Compound	Space group	Method	Hill-averaged shear modulus G$_H$ [GPa]	E$_{Hill}$ [GPa]	Elastic modulus C$_{11}$ [GPa]	Elastic modulus C$_{12}$ [GPa]	Elastic modulus C$_{13}$ [GPa]	Elastic modulus C$_{33}$ [GPa]
WCr4	I4/m	MACE-MPA-0 (machine-learned potential)	106.6	281.3	418.1	193.5	158.5	473.5